Calculated properties

[PBEsol] a 6-atom Pd cluster on bare TiC(100), unreacted with the surface (remark: the same calculation in r2SCAN+rVV10 missed its lab check): energy of the heaped or upright form less the flat-lying form = 0.30 eV
[r2SCAN] In at the Mo(110)/Ru(0001) coincidence interface, 1 solute per 1.05 nm², 15:16 surface unit cell match, twist angle 24.7°, Ru strain 3% and 0.9% (remark: this method missed its lab check; an idealized interface, with no sites tried inside the Ru): Rice-Wang change in the work of separation per solute atom (negative if embrittling) (solute on the Ru fracture surface) = -1.34 eV, change in the work of separation per area (solute on the Ru fracture surface) = -0.20 J/m²
[G0W0@ωB97X-D3(BJ)//ωB97X-D3(BJ)] gaseous MoO2ClBr, name: bromochlorodioxomolybdenum (remark: not checked against measurements): binding energy of occupied level 1 (counted from the highest, with levels of like energy grouped) = 11.6 eV, binding energy of occupied level 2 (counted from the highest, with levels of like energy grouped) = 12.3 eV, binding energy of occupied level 3 (counted from the highest, with levels of like energy grouped) = 12.6 eV, binding energy of occupied level 4 (counted from the highest, with levels of like energy grouped) = 12.6 eV, binding energy of occupied level 5 (counted from the highest, with levels of like energy grouped) = 12.8 eV, binding energy of occupied level 6 (counted from the highest, with levels of like energy grouped) = 13.7 eV
[r2SCAN+rVV10//rev-vdW-DF2] Me-amd elimination, SiH2N(C(CH3)(NCH3))(CH3)* → Me-amd* + SiH2*, on Ni/Si-terminated NiSi(010) (b < a < c axis convention), Me-amd: N,N'-dimethylacetamidinate (remark: the same calculation in rev-vdW-DF2 missed its lab check): activation barrier from the adsorbed reactant = 0.49 eV
[r2SCAN] am-In2O3, O atom (of those within 4 Å) whose 1s level changes most at an O vacancy holding one H (charge -1; with two electrons trapped on metals) (remark: such values missed their lab check; a learned potential made the glass; most sites may ionize in a larger cell; some sites aren't minima in HSE06; some sites include a lasting rearrangement of the glass; most sites are probably less stable than at charge +1): size of the quadrupole coupling C_Q of ¹⁷O (mean over 9 sites) = 3.34 MHz, size of the quadrupole coupling C_Q of ¹⁷O (lowest of 9 sites) = 1.58 MHz, size of the quadrupole coupling C_Q of ¹⁷O (highest of 9 sites) = 4.85 MHz, scatter (1σ) of the size of the quadrupole coupling C_Q of ¹⁷O (over 9 sites) = 1.20 MHz, size of the quadrupole coupling C_Q of ¹⁷O (mean over the 5 sites where it's bonded to 3 In) = 3.77 MHz, size of the quadrupole coupling C_Q of ¹⁷O (mean over the 4 sites where it's bonded to 4 In) = 2.81 MHz
[PBEsol] wurtzite GaN co-doped with Mg (8.33% of cation sites) and Hf (8.33% of cation sites), (0001) film, 0% biaxial strain, one Ga40Mg4Hf4N48 SQS, lowest-barrier unconstrained switching path found, 48 f.u. (remark: not checked against measurements): switching barrier = 97.0 meV per formula unit
[LAK on r2SCAN geometries] amorphous In-Zn mixed oxide with a molar In-to-Zn ratio of 1:2, In atom (neighbours O at 2.08, 2.14, 2.15 and 2.18 Å; H at 1.87 Å; nearest metal In at 3.10 Å; 1.87 Å from the defect) at an O vacancy holding two H (charge 0; as two H on metals; the missing O was bonded to 2 In and 2 Zn; nearest metals In at 2.1 Å, Zn at 2.2 Å, Zn at 2.4 Å, In at 2.8 Å and Zn at 3.0 Å) (remark: such values missed their lab check, which had only other elements; a learned potential made the glass; includes a lasting rearrangement of the glass): quadrupole coupling C_Q of ¹¹⁵In = 259 MHz, field-gradient asymmetry η = 0.21
[PBEsol on HSE06 geometries] hexagonal lanthanum oxide, nitrogen-for-oxygen substitution complexed with a silicon-for-lanthanum substitution, charge +1, spin 1/2, on the O site with 6 La at a mean 2.73 Å, about Cs symmetry, nucleus: La with 6 O at 2.39 to 2.73 Å and 1 N at 2.41 Å, 2.41 Å from the atom with the most spin (remark: this charge is never the stable one; the isotropic part lacks core polarization): isotropic ¹³⁹La hyperfine coupling a = 229 MHz, axial ¹³⁹La hyperfine coupling b (A∥ = a + 2b) = 72.1 MHz
[RPBE ΔSCF on r2SCAN+rVV10 geometries] bare Al(111), surface Al atom (bonded to 9 Al, and to O of the adsorbate; 0.1 Å above the adsorbate-free surface's top heavy atom; one of 2 alike) beside reacted CO2 (split into O (on Al) and CO (on Al)), coverage 0.91 per nm² (remark: its lab check passed, but had no case like this; other products may be lower): core-level Al 2p3/2 binding energy (from the Fermi level, calibrated to one measured line) = 73.11 eV, core-level Al 2p3/2 binding-energy shift (relative to the substrate's own line) = 0.46 eV
[HSE06] zinc-blende GaAs (space group F-43m), Ga on As's site, net spin 3 μB at charge +1 and 2 μB at charge 0 (remark: the spin is unsure; such values missed their lab check): relaxation energy (charge +1, from the geometry of charge 0) = 0.23 eV, Huang Rhys factor (charge +1, from the geometry of charge 0) = 14, effective phonon energy (charge +1, along the +1/0 configuration coordinate) = 16 meV, relaxation energy (charge 0, from the geometry of charge +1) = 0.28 eV, Huang Rhys factor (charge 0, from the geometry of charge +1) = 14, effective phonon energy (charge 0, along the +1/0 configuration coordinate) = 19 meV
[PBEsol (partly with r2SCAN force constants) + T-matrix and Boltzmann transport] beta-silicon nitride, phosphorus-for-silicon substitution, charge state -3, off-site P (interstitial–vacancy-like), free-carrier scattering neglected, defect concentration 1×10²⁰ cm⁻³ (remark: the same calculation in r2SCAN missed its lab check on dopants that give free carriers; this method makes the pure crystal's conductivity far too high): mean phonon-defect scattering rate from the mass change alone (2 THz) = 0.0017 ns⁻¹, mean phonon-defect scattering rate from the mass change alone (3 THz) = 0.011 ns⁻¹, mean phonon-defect scattering rate from the mass change alone (4 THz) = 0.026 ns⁻¹, mean phonon-defect scattering rate from the mass change alone (6 THz) = 0.21 ns⁻¹, mean phonon-defect scattering rate from the mass change alone (8 THz) = 0.62 ns⁻¹, mean phonon-defect scattering rate from the mass change alone (12 THz) = 0.85 ns⁻¹
[ωB97M-V//ωB97X-D3(BJ)] the gas-phase abstraction IrCl(CO)3 + SiH3 → Ir(CO)3 + SiH3Cl: Eckart tunneling factor at the highest transition state (100 °C) = 1, Eckart tunneling factor at the highest transition state (200 °C) = 1, Eckart tunneling factor at the highest transition state (300 °C) = 1, Eckart tunneling factor at the highest transition state (400 °C) = 1
[PBEsol on HSE06 geometries] monoclinic HfO2 (space group P21/c), S on O's site next to interstitial H, charge 0, spin 1/2, on the O site with 3 Hf at a mean 2.08 Å, about C1 symmetry, nucleus: Hf with 6 O at 2.05 to 2.26 Å, 1 H at 2.36 Å and 1 S at 2.57 Å, 2.36 Å from the atom with the most spin (remark: this charge is never the stable one): net spin on the atom (in its Voronoi cell) = 0.002 electrons
[harmonic transition-state theory on rev-vdW-DF2] (CH3)3CNH2(ads) → CH3C(CH2)(CH3)NH2(ads) + H(ads) on Ru(0001) at a PF3 precoverage of 2.9 nm⁻², simulation cell of 1.02 nm² in the surface plane (remark: this method missed its lab check on clean surfaces' barriers; may be too fast, as any rise to the separated fragments isn't counted): log10 of the forward rate constant in s⁻¹ (200 °C) = 6.0, log10 of the forward rate constant in s⁻¹ (300 °C) = 7.1, log10 of the forward rate constant in s⁻¹ (400 °C) = 7.8
[RPBE] Cd substituting for Ti at the (11-21)[1-100] symmetric tilt grain boundary in hcp Ti, 1 Cd/(0.25 nm² GB), tension ⊥ GB, T = 0 K, fixed lateral cell, 36-site bicrystal, min. width 5.1 Å, GB–GB distance 13 Å, ε vs. clean bicrystal length, tension > 0 (remark: a lower structure of the boundary may exist; the cell's two boundaries interact; the boundary hardly binds this guest, so it's unlikely to reach this coverage): normal stress (at 13.5% strain) = 10.0 GPa
[ωB97M-V//ωB97X-D3(BJ)] reactant complex of the gas-phase abstraction Rh(MeCp)(chd) + OH → Rh(cyclo[CH2CHCHCHCHCH])(MeCp) + H2O, doublet; chd: 1,3-cyclohexadiene (remark: not checked against measurements): enthalpy at 298 K relative to the separated reactants = -135.0 kJ/mol
[HSE06 ΔSCF on r2SCAN geometries] amorphous Ga-Zn mixed oxide with a molar Ga-to-Zn ratio of 1:2, Ga atom (neighbours O at 1.84, 1.87 and 1.92 Å; H at 1.54 Å; nearest metal Ga at 3.06 Å; 1.54 Å from the defect) at an O vacancy holding two H (charge 0; as two H on metals; the missing O was bonded to 1 Ga and 3 Zn; nearest metals Zn at 2.0 Å, Ga at 2.2 Å, Zn at 2.3 Å, Zn at 2.3 Å and Ga at 3.3 Å) (remark: not checked against measurements; a learned potential made the glass): core-level Ga 2p binding-energy shift (relative to its element's mean in the defect-free film) = -0.09 eV
[r2SCAN] cubic OsAl (space group Pm-3m), free-standing [110] nanowire (d = 0.57 nm), modeled as a periodic Al4Os4 cell of 8 atoms (remark: partly reconstructed from the ideal cut): density of states at the Fermi level (broadened, with the Fermi level inside its gap) = 0.146 states/(eV atom)
[r2SCAN] cubic BAs (space group F-43m), C on As's site next to a vacancy of B, charge -1, C3v symmetry, local vibrational mode: the 3rd highest of 5, mostly of atoms other than the defect's C, in a phonon gap (remark: the ground state's spin is unsure; another spin is lower in r2SCAN): share of the mode's kinetic energy (on a B 1.63 Å from the defect's C, the highest in share of 3 such) = 0.31, share of the mode's kinetic energy (on a B 1.63 Å from the defect's C, the 2nd highest in share of 3 such) = 0.29, share of the mode's kinetic energy (on a B 1.63 Å from the defect's C, the 3rd highest in share of 3 such) = 0.28
[optB88-vdW//rev-vdW-DF2] MoF5 adsorbed on the silicon-terminated (112) face of tetragonal MoSi2 already covered with 19.4 molybdenum atoms per square nanometer, simulation cell of 1.24 nm² in the surface plane (remark: the same calculation in rev-vdW-DF2 missed its lab check on clean surfaces; the surface itself rearranges; an adsorbed state may be short-lived; it may split as it lands): adsorption energy (negative if bound) = -6.18 eV, change in adsorption energy from the clean surface (positive if weaker) = -3.30 eV
[r2SCAN+rVV10] Pca2₁ HfO2 with Sr on 3.12% and Ta on 6.25% of the cation sites, cell and ions relaxed to zero stress, single Hf29Ta2SrO64 SQS cell (remark: not checked against measurements): Hill bulk modulus = 220 GPa, Hill shear modulus = 116 GPa
[DD-RSH-CAM] cubic ordered In0.25Al0.75P (space group P-43m), titanium-for-indium substitution, chemically ordered alloy (remark: this method missed its lab check on levels): zero phonon line (electron capture at charge +1) = 1.77 eV, relaxation energy (electron capture at charge +1) = 0.26 eV, mean phonon energy (electron capture at charge +1) = 45 meV, lower bound on the Huang Rhys factor (electron capture at charge +1) = 5.7, classical barrier to nonradiative capture (electron capture at charge +1) = 2.25 eV, emission peak if radiative (electron capture at charge +1) = 1.52 eV
[r2SCAN+rVV10] amorphous Ta3N5, reaction Ta-N + H2S → Ta-SH + H-N of one molecule with one Ta-N bond, at one 2.06 Å bond picked for a low transition state, with the attacked Ta bonded to 6 N, and the leaving N to 3 Ta at angles of 100° and 144° to the bond (remark: this method missed its lab check on reaction energies; a learned potential made the glass; other bonds change too; the search is unsure in glasses with a metal; the molecule falls apart with no barrier; includes a lasting rearrangement of the glass; the search may have missed a lower form): reaction energy (from the free gas and the empty glass, negative if favourable) = 0.55 eV
[r2SCAN on r2SCAN+rVV10 geometries] GeSe2 in non-crystalline form, one triplet O2 molecule, lowest-energy site in one cell, centered 3.42 Å from the nearest atom of the pristine glass, shortest contact O–Se 3.30 Å (remark: not checked against measurements; a learned potential made the glass; the search can miss sites where the gas takes an electron or reacts): solution energy (from the free gas, negative if bound) = -0.07 eV